Calculated properties

* (10-10)-oriented β-Si3N4 with surface concentrations of 4.5 × 10¹⁴ NH2/cm² and 4.5 × 10¹⁴ NH/cm², surface N atom (bonded to 2 H and Si, and to B of the adsorbate; donating 2 H bonds to N; 0.1 Å above the adsorbate-free surface's top heavy atom) beside intact adsorbed BCl3, coverage 0.76 per nm²: r2SCAN ΔSCF on r2SCAN+rVV10 geometries (remark: its lab check passed, but had no case like this) core-level N 1s binding energy (from the vacuum level of the adsorbate-free surface, calibrated to one measured line) 403.78 eV, core-level N 1s binding-energy shift (relative to the substrate's own line) 2.43 eV, initial-state part of the N 1s shift (relative to the substrate's own line) 1.82 eV, final-state (screening) part of the N 1s shift (relative to the substrate's own line) 0.61 eV
* amorphous SiO2 with 4.1 F per nm², N atom (bonded to 3 C, and to Si of the surface) of intact adsorbed NMe3, coverage 0.69 per nm²: PBEsol ΔSCF on r2SCAN+rVV10 geometries (remark: its lab check passed, but had no case like this; one small patch, and a learned potential made the glass; the surface is metastable, as it has a lower form) core-level N 1s binding energy (from the vacuum level of the adsorbate-free surface, calibrated to one measured line) 406.84 eV